Formula & Symmetry & Functional & Modulus of rigidity [GPa] & Young's modulus (Y) [GPa] & Negative ratio of transverse to axial strain & ρ [g/cm^3] & K [GPa] & Elastic anisotropy (universal index) & measured \\
\hline
orthorhombic Al$_{2}$Ti & Cmmm, #65 & r2SCAN meta-GGA & 89.8 & 215 & 0.20 & 3.59 & 118 & 0.15 & Al2Ti (I41/amd): density = 3.512 g/cm³ (X-ray density) \\
triclinic Bi$_{2}$Sr$_{6}$O$_{11}$ & P1, #1 & r2SCAN meta-GGA & 42.2 & 109 & 0.29 & 6.00 & 87.0 & 0.17 & - \\